Mg4Rh7Sb6 (space group Im-3m) was studied in r2SCAN, where its NN Rh–Sb separation equals 2.65 Å and its NN Mg–Rh separation equals 3.01 Å.
Ca3EuN2I2 (space group Pm) was studied in r2SCAN shifted to the HSE06 gap, where its calculated energy difference ΔE (absorption onset minus band gap) equals 0.04 eV, its lowest photon energy with direct absorption coefficient α_dir ≥ 10 μm⁻¹ equals 2.12 eV, its direct contribution to the absorption coefficient at 589 nm equals 9.8 per μm and its η_max of an ideal 0.5 μm thick solar cell (direct transitions only) equals 27.7 %.
Within r2SCAN, RbDy2CuS4 (space group Cmcm) is found to have a conduction-band density-of-states effective mass of 0.87 m_e, an effective density of states at the conduction band edge at 300 K of 2.1e+19 cm^-3, an energy distance from the lowest conduction band to the next of 0.00 eV, a hole mass of 1.1 m_e, a valence-band density-of-states effective mass of 1.3 m_e and an effective density of states in the valence band at 300 K of 3.9e+19 cm^-3.
Ni3VSe2S2 (space group Cmm2) was studied in r2SCAN, where its n(S 3p) per atom summed over filled states equals 4.6 and its occupied S 3p band center relative to the Fermi level equals -4.51 eV.
Within r2SCAN, PrCdTl (space group P63/mmc) is found to have an electric field gradient V_zz at Cd of 9.62 ×10²¹ V/m², a (V_xx − V_yy)/V_zz at the Cd site of 0.00, an electric field gradient V_zz at Tl of 12.6 ×10²¹ V/m² and a (V_xx − V_yy)/V_zz at the Tl site of 0.00.
Within r2SCAN+rVV10, Cu2NpCl6 (space group P21/c) is found to have a mean atomic volume of 23.9 Å³/atom.
Within r2SCAN+rVV10, CsRb2CeI8 (space group P2/m) is found to have an avg. Bader charge (Cs) of 0.86 e, an avg. Bader charge (Rb) of 0.83 e, an avg. Bader charge (Ce) of 1.85 e and an avg. Bader charge (I) of -0.55 e.
Within r2SCAN+rVV10, SiHTe (space group C2/m) is found to have an avg. Bader charge (Si) of 1.23 e, an avg. Bader charge (H) of -0.65 e and an avg. Bader charge (Te) of -0.58 e.